Computed values

Compound	Space group	Case	Method	Remark	Result
In5NP2As2	Cm	-	r2SCAN+rVV10+SOC	doubtful: it includes the strain energy of another functional's geometry	E_f -0.2 eV atom⁻¹
Sc2InAl3N6	P-3m1	Ge substituting for Al (site 2 of 2), 1 in 12	r²SCAN	-	lattice constant a 3.047 angstrom; c-axis lattice parameter 14.99 angstrom; ⟨d_NN⟩ (dopant site, 6-fold coordination) 2.077 angstrom; relative change in mean atomic volume 0.258 %